| Formula | Space group | Case | Theory | Remark | Result |
|---|---|---|---|---|---|
| Fe$_2$Ni$_3$Pt$_3$ | Pmmm | neutral Pt on the Ni site (PtNi) (site 3 of 3), relative to the pure elements, supercell of 32 atoms | PBEsol | - | formation energy 0.22 eV |
| Cl$_5$Fr$_2$OTa(100) surface | I4mm | 7.1 Å thick | HISS | - | electron affinity 3.18 eV |
| PtRh$_8$ | - | thin (110)-oriented layer, around 11 Å thick, {100} surface in the parent cubic setting | PBEsol | - | density of states within about 0.2 eV of the Fermi level 1.482 states/eV per atom |
| C$_2$Ge$_2$Nb$_3$Ti | P3m1 | neutral C interstitial (C$_{\mathrm{i}}$), relative to the pure elements, supercell of 32 atoms | HSE06 | doubtful: it includes the strain energy of another functional's geometry | formation energy 1.16 eV |
| Mo$_2$S$_5$Te$_3$W$_2$ | P3m1 | neutral S on the Te site (STe) (site 2 of 3), relative to the pure elements, supercell of 48 atoms | r²SCAN+rVV10 | - | formation energy -1.47 eV |
| As$_2$Ge$_2$KNa | - | thin (11-20)-oriented layer, around 8 angstroms thick, outermost sodium swapped out for silver | HSE06 | doubtful: the cells may differ in a second way, such as a distortion that only some of them made, so their differences needn't come from the stated change | theoretical smallest direct gap 1.260 eV |
| NbO$_4$Sc(110) surface | C2/c | 9.0 Å thick | TASK | - | electron affinity 2.01 eV |
| Ni2Zr3Ge4 | C2/m | (010) surface, 4.0 Å film | PBEsol | - | work function 4.28 eV |